Formula & Case & Theory & Remark & Result \\
\hline
amorphous In-Ga-Zn oxide (In:Ga:Zn = 1:4:1) & O atom (bonded to 2 Ga and 1 Zn; 2.76 Å from the defect) at an O vacancy with one H 3.1 Å away (charge -1; as H on metal; the missing O was bonded to 3 Ga; the metals nearest to the vacant site are Ga at 1.6 Å, Ga at 2.3 Å, Ga at 2.6 Å, Ga at 3.0 Å and Zn at 3.2 Å) & HSE06 on r2SCAN geometries & such values missed their lab check; a learned potential made the glass; it may ionize in a larger cell; metals trap two of the electrons, and in HSE06 such forms are almost never as stable as charge +1; includes a lasting rearrangement of the glass & C_Q(¹⁷O) -5.97 MHz \\
melt-quenched amorphous InGaZnO₄ (quench rate 3 K/ps) & O atom (bonded to 1 In, 1 Ga and 1 Zn; 2.02 Å from the defect) at interstitial H (charge +1; as a hydroxyl; nearest metals Ga at 2.4 Å, Zn at 2.5 Å, In at 2.6 Å, In at 3.1 Å and Zn at 3.1 Å) & HSE06 on r2SCAN geometries & such values missed their lab check; a learned potential made the glass & C_Q(¹⁷O) 5.29 MHz \\
amorphous In-Ga-Zn oxide (In:Ga:Zn = 3:2:1) & O atom (bonded to 2 In, 1 Ga and 1 Zn; 2.72 Å from the defect) at an O vacancy (charge 0; the missing O was bonded to 3 In and 1 Zn; nearest metals In at 1.9 Å, Zn at 1.9 Å, In at 2.1 Å, In at 3.2 Å and Zn at 3.5 Å) & r²SCAN & such values missed their lab check; a learned potential made the glass; it may ionize in a larger cell & C_Q(¹⁷O) 3.82 MHz; η (EFG) 0.63 \\
a-InZnO (In:Zn = 5:1) & O atom (bonded to 4 In; 3.50 Å from the defect) at an O vacancy (charge +2; the missing O was bonded to 3 In; nearest metals In at 2.3 Å, In at 2.4 Å, In at 2.4 Å, In at 3.2 Å and In at 3.5 Å) & LAK on r2SCAN geometries & such values missed their lab check; a learned potential made the glass & C_Q(¹⁷O) 2.61 MHz \\
a-GaZnO (Ga:Zn = 5:1) & O atom (bonded to 3 Ga; 3.20 Å from the defect) at an O vacancy (charge +2; the missing O was bonded to 3 Ga; nearest metals Ga at 1.6 Å, Ga at 2.2 Å, Ga at 2.6 Å, Ga at 3.3 Å and Ga at 3.4 Å) & HSE06 on r2SCAN geometries & such values missed their lab check; a learned potential made the glass; includes a lasting rearrangement of the glass & C_Q(¹⁷O) 4.64 MHz \\
amorphous In-Ga oxide (In:Ga = 1:2) & O atom (of a hydroxyl; neighbours Ga at 1.97 Å (which has 4 O), Ga at 1.98 Å (5 O), In at 2.42 Å (6 O); H at 0.998 Å; 1.0 Å from the defect) at interstitial H (charge -1; as a hydroxyl; nearest metals Ga at 2.3 Å, Ga at 2.5 Å, Ga at 2.5 Å, Ga at 2.6 Å and In at 3.0 Å) & r²SCAN & such values missed their lab check; a learned potential made the glass; metals trap two of the electrons, and in HSE06 such forms are almost never as stable as charge +1; includes a lasting rearrangement of the glass & C_Q(¹⁷O) -4.02 MHz; η (EFG) 0.89 \\
amorphous phase of In-Ga-Zn-O with 5:1:3 cation stoichiometry & O atom (bonded to 4 In; 3.27 Å from the defect) at interstitial H (charge -1; as H on metal; nearest metals Zn at 1.7 Å, Zn at 1.9 Å, In at 2.3 Å, Ga at 2.4 Å and Zn at 3.1 Å) & LAK on r2SCAN geometries & such values missed their lab check; a learned potential made the glass; usually not the lowest form at this charge & C_Q(¹⁷O) 2.23 MHz \\
a-GaZnO (Ga:Zn = 1:2) & O atom (bonded to 3 Zn; 2.89 Å from the defect) at interstitial H (charge -1; as H on metal; nearest metals Zn at 1.6 Å, Zn at 1.7 Å, Zn at 2.9 Å, Zn at 3.1 Å and Ga at 3.2 Å) & LAK on r2SCAN geometries & such values missed their lab check; a learned potential made the glass; usually not the lowest form at this charge & C_Q(¹⁷O) 4.34 MHz \\
amorphous In-Ga-Zn oxide (In:Ga:Zn = 1:3:6) & O atom (neighbours Ga at 1.88 Å (which has 4 O), Zn at 2.06 Å (4 O), Zn at 2.09 Å (4 O), In at 2.17 Å (5 O); 2.38 Å from the defect) at an O vacancy (charge +2; the missing O was bonded to 1 Ga and 3 Zn; nearest metals Zn at 2.2 Å, Ga at 2.3 Å, Zn at 2.5 Å, Zn at 2.6 Å and Ga at 3.1 Å) & HSE06 on r2SCAN geometries & such values missed their lab check; a learned potential made the glass; includes a lasting rearrangement of the glass & C_Q(¹⁷O) -2.23 MHz; η (EFG) 0.82 \\
a-InGaO (In:Ga = 2:1) & O atom (bonded to 2 In and 2 Ga; 3.18 Å from the defect) at an O vacancy (charge +2; the missing O was bonded to 4 In; nearest metals In at 1.8 Å, In at 2.3 Å, In at 2.5 Å, In at 2.8 Å and Ga at 3.5 Å) & HSE06 on r2SCAN geometries & such values missed their lab check; a learned potential made the glass; includes a lasting rearrangement of the glass & C_Q(¹⁷O) 3.15 MHz \\
amorphous Ga-Zn oxide (Ga:Zn = 1:1) & O atom (bonded to 2 Ga and 1 Zn; 3.54 Å from the defect) at interstitial H (charge -1; as H on metal; nearest metals Zn at 1.6 Å, Zn at 2.2 Å, Zn at 2.4 Å, Zn at 2.8 Å and Ga at 2.8 Å) & HSE06 on r2SCAN geometries & such values missed their lab check; a learned potential made the glass; usually not the lowest form at this charge; includes a lasting rearrangement of the glass & C_Q(¹⁷O) 4.32 MHz \\
amorphous phase of In-Ga-Zn-O with 1:1:4 cation stoichiometry & O atom (bonded to 1 Ga and 2 Zn at 1.85 to 1.99 Å), melt-quench model no. 6, without defects & r2SCAN with semicore states & such values missed their lab check; a learned potential made the glass; the sign means little, as η is near 1 & C_Q(¹⁷O) 3.44 MHz \\
amorphous phase of In-Ga-Zn-O with 4:1:1 cation stoichiometry & O atom (bonded to 4 In; 3.94 Å from the defect) at an O vacancy with one H 4.0 Å away (charge -1; as H on metal; the missing O was bonded to 4 In; the metals nearest to the vacant site are In at 1.7 Å, In at 1.9 Å, In at 2.0 Å, Zn at 3.7 Å and Ga at 3.8 Å) & r²SCAN & such values missed their lab check; a learned potential made the glass; metals trap two of the electrons, and in HSE06 such forms are almost never as stable as charge +1 & C_Q(¹⁷O) -1.74 MHz; η (EFG) 0.80 \\
a-GaZnO (Ga:Zn = 2:1) & O atom (bonded to 1 Ga and 2 Zn; 2.99 Å from the defect) at an O vacancy holding one H (charge +1; as H on metal; the missing O was bonded to 2 Ga and 1 Zn; nearest metals Ga at 1.7 Å, Zn at 1.8 Å, Ga at 3.0 Å, Zn at 3.3 Å and Ga at 3.5 Å) & HSE06 on r2SCAN geometries & such values missed their lab check; a learned potential made the glass & C_Q(¹⁷O) 5.40 MHz \\
a-InGaO (In:Ga = 1:5) & O atom (bonded to 1 In and 2 Ga; 2.94 Å from the defect) at an O vacancy with one H 2.2 Å away (charge -1; as H on metal; the missing O was bonded to 3 Ga; the metals nearest to the vacant site are Ga at 1.5 Å, Ga at 1.6 Å, Ga at 2.2 Å, In at 3.2 Å and Ga at 3.4 Å) & r²SCAN & such values missed their lab check; a learned potential made the glass; metals trap two of the electrons, and in HSE06 such forms are almost never as stable as charge +1; the sign means little, as η is near 1 & C_Q(¹⁷O) 5.35 MHz; η (EFG) 0.93 \\
amorphous phase of In-Ga-Zn-O with 3:1:2 cation stoichiometry & O atom (bonded to 1 In, 1 Ga and 2 Zn; 3.01 Å from the defect) at an O vacancy with one H 4.0 Å away (charge -1; as H on metal; the missing O was bonded to 2 In and 2 Zn; the metals nearest to the vacant site are In at 1.3 Å, In at 1.7 Å, In at 2.8 Å, Zn at 3.8 Å and Ga at 3.8 Å) & HSE06 on r2SCAN geometries & such values missed their lab check; a learned potential made the glass; metals trap two of the electrons, and in HSE06 such forms are almost never as stable as charge +1 & C_Q(¹⁷O) -2.87 MHz \\
amorphous In-Ga-Zn oxide (In:Ga:Zn = 10:1:1) & O atom (neighbours In at 2.15 Å (which has 5 O), In at 2.16 Å (5 O), In at 2.16 Å (4 O), In at 2.52 Å (5 O); 2.48 Å from the defect) at an O vacancy holding one H (charge -1; as H on metal; the missing O was bonded to 3 In and 1 Ga; nearest metals In at 1.8 Å, Ga at 1.9 Å, In at 2.4 Å, In at 2.8 Å and In at 3.4 Å) & LAK on r2SCAN geometries & such values missed their lab check; a learned potential made the glass; it may ionize in a larger cell; metals trap two of the electrons, and in HSE06 such forms are almost never as stable as charge +1 & C_Q(¹⁷O) 3.02 MHz; η (EFG) 0.60 \\
a-InGaO (In:Ga = 3:1) & O atom (bonded to 3 In and 1 Ga; 2.86 Å from the defect) at an O vacancy (charge 0; the missing O was bonded to 4 In; nearest metals In at 1.7 Å, In at 2.3 Å, In at 2.6 Å, In at 2.7 Å and Ga at 2.9 Å) & LAK on r2SCAN geometries & such values missed their lab check; a learned potential made the glass; it may ionize in a larger cell & C_Q(¹⁷O) 3.21 MHz \\
amorphous In-Ga oxide (In:Ga = 1:1) & O atom (bonded to 2 In and 2 Ga at 1.95 to 2.28 Å), defect-free, quenched sample 5 & r2SCAN with semicore states & such values missed their lab check; a learned potential made the glass & C_Q(¹⁷O) 1.91 MHz \\
amorphous phase of In-Ga-Zn-O with 2:3:1 cation stoichiometry & O atom (bonded to 4 In; 2.95 Å from the defect) at an O vacancy holding two H (charge +2; as one H on metal and a hydroxyl; the missing O was bonded to 1 In and 2 Ga; nearest metals Ga at 1.9 Å, In at 1.9 Å, Ga at 3.1 Å, Ga at 3.2 Å and Ga at 3.6 Å) & LAK on r2SCAN geometries & such values missed their lab check; a learned potential made the glass; includes a lasting rearrangement of the glass & C_Q(¹⁷O) 1.75 MHz \\
amorphous phase of In-Ga-Zn-O with 2:1:3 cation stoichiometry & O atom (bonded to 3 In and 2 Zn; to 3 In and 1 Zn without the defect; 3.14 Å from the defect) at an O vacancy (charge +2; the missing O was bonded to 2 In and 2 Zn; nearest metals Zn at 1.8 Å, In at 2.6 Å, Zn at 2.6 Å, In at 2.7 Å and In at 3.4 Å) & LAK on r2SCAN geometries & such values missed their lab check; a learned potential made the glass; includes a lasting rearrangement of the glass & C_Q(¹⁷O) -1.69 MHz \\
a-InZnO (In:Zn = 1:1) & O atom (bonded to 2 In and 1 Zn; to 3 In and 1 Zn without the defect; 2.40 Å from the defect) at interstitial H (charge -1; as a hydroxyl; nearest metals In at 2.6 Å, In at 2.7 Å, In at 3.2 Å, In at 3.2 Å and In at 3.4 Å) & HSE06 on r2SCAN geometries & such values missed their lab check; a learned potential made the glass; it may ionize in a larger cell; metals trap two of the electrons, and in HSE06 such forms are almost never as stable as charge +1 & C_Q(¹⁷O) 3.44 MHz \\
a-InZnO (In:Zn = 1:2) & O atom (bonded to 2 In and 2 Zn; to 3 In and 1 Zn without the defect; 2.25 Å from the defect) at an O vacancy holding one H (charge +1; as H on metal; the missing O was bonded to 1 In and 3 Zn; nearest metals Zn at 1.7 Å, Zn at 2.0 Å, Zn at 2.3 Å, In at 2.8 Å and In at 3.1 Å) & r²SCAN & such values missed their lab check; a learned potential made the glass; includes a lasting rearrangement of the glass; the sign means little, as η is near 1 & C_Q(¹⁷O) -2.33 MHz; η (EFG) 0.92 \\
amorphous In-Ga-Zn oxide (In:Ga:Zn = 3:1:1) & O atom (bonded to 2 In and 2 Zn; to 2 In and 1 Zn without the defect; 2.61 Å from the defect) at an O vacancy (charge 0; the missing O was bonded to 2 In and 2 Zn; nearest metals Zn at 1.5 Å, In at 1.9 Å, In at 2.3 Å, Zn at 2.3 Å and Zn at 3.5 Å) & LAK on r2SCAN geometries & such values missed their lab check; a learned potential made the glass; it may ionize in a larger cell & C_Q(¹⁷O) 3.12 MHz \\